Calculated properties

transition-state theory on ωB97M-V//r2SCAN+rVV10 predicts that tris(dimethylamino)(methyl)silane adsorbed on amorphous Si3N4 film surface with NH2 and NH site densities of 4.3 and 4.3 nm⁻², respectively (1.16 nm² cell) (remark: not checked against measurements; one patch of a glass that a learned potential made; the slab has a lower form) has an activation energy of non-dissociative desorption at 250 °C (Arrhenius) of 0.77 eV, a log10(k_des/s⁻¹) for molecular desorption at 150 °C of 9.2, a log10(k_des/s⁻¹) for molecular desorption at 250 °C of 11.0, a log10(k_des/s⁻¹) for molecular desorption at 350 °C of 12.2 and a log10(k_des/s⁻¹) for molecular desorption at 450 °C of 13.0. transition-state theory on optB88-vdW//r2SCAN+rVV10 predicts that MoCl5 adsorbed on a full inhibitor layer of dichlorodimethylsilane (bound by SiMe2Cl2 + H* → SiC2H6Cl* + HCl; 2.8 per nm²), less one molecule per cell, on a-SiO2 (4.1 OH/nm²) (1.45 nm² cell) (remark: not checked against measurements; one patch of a glass that a learned potential made; the slab has a lower form; with estimated vibrations) has an activation energy of non-dissociative desorption at 400 °C (Arrhenius) of 0.71 eV, a log10(k_des/s⁻¹) for molecular desorption at 250 °C of 9.6, a log10(k_des/s⁻¹) for molecular desorption at 400 °C of 11.2 and a log10(k_des/s⁻¹) for molecular desorption at 550 °C of 12.2. transition-state theory on optB88-vdW//r2SCAN+rVV10 predicts that MoF6 adsorbed on a full inhibitor layer of trimethoxy(propyl)silane (bound by Si(nPr)(OMe)3 → SiC5H13O2* + CH2O* + ½ H2; 2.0 per nm²) on W(110) (clean surface) (1.48 nm² cell) (remark: not checked against measurements; the adsorbed precursor is ionized, so this holds only at about one per cell; with estimated vibrations) has an activation energy of non-dissociative desorption at 400 °C (Arrhenius) of 2.07 eV, a log10(k_des/s⁻¹) for molecular desorption at 250 °C of -4.6, a log10(k_des/s⁻¹) for molecular desorption at 400 °C of -0.2 and a log10(k_des/s⁻¹) for molecular desorption at 550 °C of 2.6. transition-state theory on optB88-vdW//r2SCAN+rVV10 gives (diisopropylamino)silane adsorbed on a full inhibitor layer of aniline (bound by aniline → C6H6N* + ½ H2; 1.9 per nm²) on bare Ru(0001) (1.57 nm² cell) (remark: not checked against measurements; with estimated vibrations) an activation energy of non-dissociative desorption at 250 °C (Arrhenius) of 2.69 eV, a log10(k_des/s⁻¹) for molecular desorption at 150 °C of -14.1, a log10(k_des/s⁻¹) for molecular desorption at 250 °C of -7.9 and a log10(k_des/s⁻¹) for molecular desorption at 350 °C of -3.8. transition-state theory on ωB97M-V//r2SCAN+rVV10 predicts that tricarbonyl(cycloheptatriene)molybdenum adsorbed on a full inhibitor layer of aniline (bound by aniline + OH* → C6H6N* + H2O; 4.5 per nm²), less one molecule per cell, on a-Al2O3 (7.2 OH/nm²) (1.11 nm² cell) (remark: not checked against measurements; one patch of a glass that a learned potential made; the slab has a lower form; with estimated vibrations) has an activation energy of non-dissociative desorption at 250 °C (Arrhenius) of 0.68 eV, a log10(k_des/s⁻¹) for molecular desorption at 150 °C of 9.9, a log10(k_des/s⁻¹) for molecular desorption at 250 °C of 11.4 and a log10(k_des/s⁻¹) for molecular desorption at 350 °C of 12.5. transition-state theory on r2SCAN+rVV10 gives trimethylaluminium adsorbed on a full inhibitor layer of butanethiol (bound by BuSH → C4H9S* + ½ H2; 6.1 per nm²), less one molecule per cell, on Cu(111) (clean surface) (1.48 nm² cell) (remark: not checked against measurements; with estimated vibrations) an activation energy of non-dissociative desorption at 250 °C (Arrhenius) of 0.52 eV, a log10 of the attempt frequency for molecular desorption in s⁻¹ at 250 °C of 17.4, a log10(k_des/s⁻¹) for molecular desorption at 150 °C of 11.2 and a log10(k_des/s⁻¹) for molecular desorption at 250 °C of 12.4. transition-state theory on rev-vdW-DF2//r2SCAN+rVV10 predicts that bis(cyclopentadienyl)dimethylhafnium adsorbed on AlN(0001) with three NH2 and one NH3 per four surface Al atoms (1.00 nm² cell) (remark: not checked against measurements; the polar slab has an unscreened field) has an activation energy of non-dissociative desorption at 250 °C (Arrhenius) of 0.48 eV, a log10(k_des/s⁻¹) for molecular desorption at 150 °C of 11.5 and a log10(k_des/s⁻¹) for molecular desorption at 250 °C of 12.6. transition-state theory on r2SCAN+rVV10 gives tris(tert-butoxy)(hydroxy)silane adsorbed on Mo(110) (clean surface) (1.12 nm² cell) (remark: crowded by its periodic images; the adsorbed molecule has a nearly broken bond) an activation energy of non-dissociative desorption at 250 °C (Arrhenius) of 1.98 eV, a log10 of the attempt frequency for molecular desorption in s⁻¹ at 250 °C of 20.5, a log10(k_des/s⁻¹) for molecular desorption at 150 °C of -3.1, a log10(k_des/s⁻¹) for molecular desorption at 250 °C of 1.4, a log10(k_des/s⁻¹) for molecular desorption at 350 °C of 4.5 and a log10(k_des/s⁻¹) for molecular desorption at 450 °C of 6.6. transition-state theory on optB88-vdW//r2SCAN+rVV10 predicts that bis(tert-butylimido)bis(dimethylamido)molybdenum adsorbed on a full inhibitor layer of butanal (bound by butanal → C4H7O* + ½ H2; 5.6 per nm²), less one molecule per cell, on clean TiN(100) (1.78 nm² cell) (remark: not checked against measurements; with estimated vibrations) has an activation energy of non-dissociative desorption at 250 °C (Arrhenius) of 0.97 eV, a log10(k_des/s⁻¹) for molecular desorption at 150 °C of 8.2, a log10(k_des/s⁻¹) for molecular desorption at 250 °C of 10.4 and a log10(k_des/s⁻¹) for molecular desorption at 350 °C of 11.9. transition-state theory on rev-vdW-DF2//r2SCAN+rVV10 predicts that MoO2Cl2 adsorbed on a full inhibitor layer of butanal (bound by butanal + H* → C4H9O*; 3.0 per nm²) on hydroxylated monoclinic ZrO2(-111), with 4.5 bridging OH per nm² (1.33 nm² cell) (remark: not checked against measurements; it binds more strongly between the inhibitors; rates may be too high at low temperature; with estimated vibrations) has an activation energy of non-dissociative desorption at 400 °C (Arrhenius) of 1.06 eV, a log10(k_des/s⁻¹) for molecular desorption at 250 °C of 8.4, a log10(k_des/s⁻¹) for molecular desorption at 400 °C of 10.7 and a log10(k_des/s⁻¹) for molecular desorption at 550 °C of 12.1. transition-state theory on HSE06-D3(BJ)//r2SCAN+rVV10 predicts that HfCl4 adsorbed on a full inhibitor layer of acetic acid (bound by AcOH + OH* → C2H3O2* + H2O; 6.7 per nm²) on a-HfO2 (6.7 OH/nm²) (1.19 nm² cell) (remark: not checked against measurements; one patch of a glass that a learned potential made; with estimated vibrations) has an activation energy of non-dissociative desorption at 250 °C (Arrhenius) of 1.56 eV, a log10(k_des/s⁻¹) for molecular desorption at 150 °C of 0.0, a log10(k_des/s⁻¹) for molecular desorption at 250 °C of 3.6 and a log10(k_des/s⁻¹) for molecular desorption at 350 °C of 6.0.